First-principles data

GaNi3La4 (Pmm2, orthorhombic) by r2SCAN => La 5d electron count per atom (filled states) 2.3, mean energy of the filled lanthanum 5d states measured from the Fermi level -1.83 eV, La 4f electron count per atom (filled states) 0.2, mean energy of the filled lanthanum 4f states measured from the Fermi level -1.41 eV, Ni 3d electron count per atom (filled states) 8.9, mean energy of the filled nickel 3d states measured from the Fermi level -1.78 eV
Pd6Ca2Te (C2/m, monoclinic) by r2SCAN => interband ε_2 at 3 eV 10, interband ε_2 at 5 eV 5.3
Mn3Ta3C (I4_1md, tetragonal) by r2SCAN => formation energy from the elements -0.32 eV per atom
ReCa2N3 (C2/c, monoclinic) by HSE06 => calculated band gap 0.00 eV